DFT results

Crystal & Symmetry & Functional & Remark & Highest zone-center phonon frequency [cm-1] \\
\hline
BaSrSb$_4$O$_{12}$ & P2/m, #10 & DFT-PBEsol & without LO-TO splitting & 665 \\